Within v2-sregTM, the (010) surface of NbPtGe [Pnma] (5.9 Å film) is found to have a work function φ of 4.54 eV.
Within HSE06, BaMgBiF [P4/nmm, no. 129] is found to have an average electron effective mass of 0.32 m_e.